Formula, System, Theory, Remark, "Transition-state energy relative to that on the clean surface, both referenced to the gas phase [eV]"
Ta(CH3)3Cl2* + H* → Ta(CH3)3Cl* + HCl* at the Si-terminated (10-12) facet of TaSi2 with 13.8 H per nm² already preadsorbed, slab area 1.53 × 10⁻¹⁴ cm² per cell, rev-vdW-DF2, "this method missed its lab check on clean surfaces' barriers; the layer rearranges into a higher form than its reference, and a lower one may exist; it binds differently on the clean surface", 1.67
MoF5* + H* → MoF4* + HF* at the Si-terminated (110) facet of Mo3Si with 14.8 H per nm² already preadsorbed, slab area 1.35 × 10⁻¹⁴ cm² per cell, RPBE//rev-vdW-DF2, "the layer rearranges into a higher form than its reference, and a lower one may exist; only an estimate, as no saddle converged", 0.98
bond cleavage in CH3CH2I* yielding C2H5* and I* on the (0001) facet of Ru after preadsorption of 1.9 C5H4Et per nm², slab area 1.59 × 10⁻¹⁴ cm² per cell, RPBE//rev-vdW-DF2, the clean surface's cell may differ in width; further bonds break past the saddle, 0.36
"SiH2Cl2* → SiHCl2* + H* on CoSi(100) (Co/Si-terminated) with 1.3 nm⁻² of preadsorbed N,N'-diisopropylacetamidinate", "1.56 nm² cell, iPr-amd: N,N'-diisopropylacetamidinate", RPBE//rev-vdW-DF2, the clean surface's value is doubtful; the clean surface's cell may differ in width, 0.50
reaction TiCpCl3* + Si* → TiCpCl2* + SiCl* on Si-terminated C54-TiSi2(111) precovered with 8.8 Si per nm², slab area 1.82 × 10⁻¹⁴ cm² per cell, rev-vdW-DF2, this method missed its lab check on clean surfaces' barriers; the saddle has no imaginary mode on a rigid slab; the surface itself rearranges; the search may have missed a lower arrangement of the layer; the clean surface's cell may differ in width; the clean surface's value is doubtful, 0.29
the reaction Ir(acac)3* → Ir(acac)2* + acac* on Ir(211) precovered with 4.4 Al per nm², "1.82 nm² cell, acac: acetylacetonate", r2SCAN+rVV10//rev-vdW-DF2, the same calculation in rev-vdW-DF2 missed its lab check on clean surfaces' barriers; DFT didn't follow the whole path; the clean surface's value is doubtful, 0.31
reaction MoH2Cp2* + H* → MoHCp2* + H2* on Mo(110) precovered with 4.6 H per nm², slab area 1.75 × 10⁻¹⁴ cm² per cell, optB88-vdW//rev-vdW-DF2, "the same calculation in rev-vdW-DF2 missed its lab check on clean surfaces' barriers; the clean surface was searched harder than the layer; only an estimate, as no saddle converged; the clean surface's cell may differ in width; the clean surface's value is doubtful", -0.56
"transfer of one hydrogen atom from AlH(CH3)2* to the surface, leaving Al(CH3)2*, on Al/Rh-terminated RhAl(110) at an initial coverage of 15.8 Al* per nm²", slab area 1.01 × 10⁻¹⁴ cm² per cell, r2SCAN+rVV10//rev-vdW-DF2, the same calculation in rev-vdW-DF2 missed its lab check on clean surfaces' barriers; the surface itself rearranges; the clean surface was searched harder than the layer; the clean surface's value is doubtful, 1.49
the reaction Si2H6* → SiH3SiH2* + H* on Si-terminated MnP-type RhSi(011) (axes b < a < c) precovered with 4.4 PF3 per nm², 1.58 nm² cell, optB88-vdW//rev-vdW-DF2, the same calculation in rev-vdW-DF2 missed its lab check on clean surfaces' barriers; the clean surface was searched harder than the layer; it binds differently on the clean surface, 0.42
"SiH2I2* → SiHI2* + H* reaction on Ni-precovered (22.9 Ni/nm²), Ni-terminated δ-Ni2Si(100) with axes b < a < c", slab area 1.05 × 10⁻¹⁴ cm² per cell, RPBE//rev-vdW-DF2, the saddle is mainly another motion than the bond's breaking; it binds differently on the clean surface; further bonds break past the saddle, 1.26
the reaction Ru(chd)(CO)3* → Ru(chd)(CO)2* + CO* on Al-terminated RuAl(100) precovered with 1.9 CH3CH(CH2)CH3 per nm², "1.61 nm² cell, chd: 1,3-cyclohexadiene", RPBE//rev-vdW-DF2, DFT didn't follow the whole path, 0.27
the reaction Si3H8* → SiH3SiH2SiH2* + H* on Si-terminated CoSi2(111) precovered with 1.3 iPr-amd per nm², "1.49 nm² cell, iPr-amd: N,N'-diisopropylacetamidinate", optB88-vdW//rev-vdW-DF2, the same calculation in rev-vdW-DF2 missed its lab check on clean surfaces' barriers; the clean surface's cell may differ in width; the clean surface's value is doubtful, 0.39
the reaction Ni(CH2CHCH2)(Cp)* → Ni(Cp)* + CH2CHCH2* on Si-terminated NiSi2(111) precovered with 15.6 Ni per nm², 1.15 nm² cell, r2SCAN+rVV10//rev-vdW-DF2, the same calculation in rev-vdW-DF2 missed its lab check on clean surfaces' barriers; DFT didn't follow the whole path; it binds differently on the clean surface, -0.50
dissociation of adsorbed HCHO into adsorbed CH2 and O on the Rh(111) surface precovered with 1.9 MeCp ligands per nm², slab area 1.57 × 10⁻¹⁴ cm² per cell, optB88-vdW//rev-vdW-DF2, the same calculation in rev-vdW-DF2 missed its lab check on clean surfaces' barriers; the clean surface's cell may differ in width, -0.05
reaction Si2Cl6* → SiCl2SiCl3* + Cl* on Ni/Si-terminated NiSi(111) with 1.9 dmap (1-dimethylamino-2-propoxide) per nm² preadsorbed, "1.54 nm² cell, dmap: 1-dimethylamino-2-propoxide", RPBE//rev-vdW-DF2, the layer has a lower arrangement that the search missed; the saddle is mainly another motion than the bond's breaking; the clean surface's cell may differ in width, 0.51
reaction Ni(Me-amd)2* → Ni(CH3NC(CH3)NCH2)(Me-amd)* + H* on Al/Ni-terminated NiAl(110) precovered with 5.5 C2H5 per nm², "1.64 nm² cell, Me-amd: N,N'-dimethylacetamidinate", r2SCAN+rVV10//rev-vdW-DF2, "the same calculation in rev-vdW-DF2 missed its lab check on clean surfaces' barriers; the barrier may be far too high, as the path may not begin at the reactant's lowest pose; counts from the reactant's rearranged layer; the top may be too high, as its layer is in a higher form than the reactant's; the search may have missed a lower arrangement of the layer; getting through the layer probably has a higher barrier; it binds differently on the clean surface", 3.20
reaction Al(CH3)2Cl* → Al(CH3)Cl* + CH3* on Al-terminated θ-CuAl2(001) precovered with 3.8 (Cp) per nm², slab area 1.83 × 10⁻¹⁴ cm² per cell, RPBE//rev-vdW-DF2, "the barrier may be far too high, as the path may not begin at the reactant's lowest pose; the layer rearranges into a higher form than its reference, and a lower one may exist; the search may have missed a lower arrangement of the layer; it binds differently on the clean surface; the clean surface's cell may differ in width", 2.43
the reaction WOF4* → WOF3* + F* on Si-terminated tetragonal WSi2(112) precovered with 5.6 I per nm², 1.24 nm² cell, RPBE//rev-vdW-DF2, "the layer has a lower arrangement that the search missed; the surface itself rearranges; the layer rearranges into a higher form than its reference, and a lower one may exist; may include a further rebuilding of the surface; it binds differently on the clean surface; the clean surface's value is doubtful", 1.53
reaction ScCp2Cl* → ScCpCl* + (Cp)* on Al/Sc-terminated Al3Sc(111) precovered with 15.3 Al per nm², slab area 2.03 × 10⁻¹⁴ cm² per cell, r2SCAN+rVV10//rev-vdW-DF2, "the same calculation in rev-vdW-DF2 missed its lab check on clean surfaces' barriers; the surface itself rearranges; the layer rearranges into a higher form than its reference, and a lower one may exist; only an estimate, as no saddle converged; it binds differently on the clean surface; DFT didn't follow the whole path; the clean surface's value is doubtful", 0.77
the reaction H2* → 2 H* on Si-terminated IrSi(011) (axes b < a < c) precovered with 12.7 H per nm², 1.57 nm² cell, RPBE//rev-vdW-DF2, DFT didn't follow the whole path; the clean surface's value is doubtful, -0.22